According to r²SCAN, the (10-11) surface of LiSrPO$_4$ (lithium strontium orthophosphate) [P6$_3$] has an E$_{surf}$ of 0.81 J/m^2.

According to r²SCAN+rVV10, the Cu$_3$GeS$_4$(001) surface [I-42m] has an E$_{surf}$ of 0.81 J/m^2.

According to r²SCAN, the Sr$_2$Tl(21-30) surface [P-62m] (remark: perhaps lowered by a distortion) has an E$_{surf}$ of 0.49 J/m^2.

At the r²SCAN+U level, the tetragonal bismuth iron oxide(201) surface shows an E$_{surf}$ of 0.89 J/m^2.

At the r²SCAN level, the (20-1) surface of Sm2Au9Al3 [C2/c] shows an E$_{surf}$ of 1.08 J/m^2.

At the r²SCAN level, the GaGeN$_3$Zn(10-1) surface [P2$_1$] shows an E$_{surf}$ of 1.72 J/m^2.

According to r²SCAN, the Au$_5$Sc$_4$Zr(100) surface [P4/m] (remark: perhaps lowered by a distortion) has an E$_{surf}$ of 1.43 J/m^2.

At the r²SCAN level, the (0001) surface of LiLuAl4C4 [P-3m1] (remark: may be polar) shows an E$_{surf}$ of 1.05 J/m^2.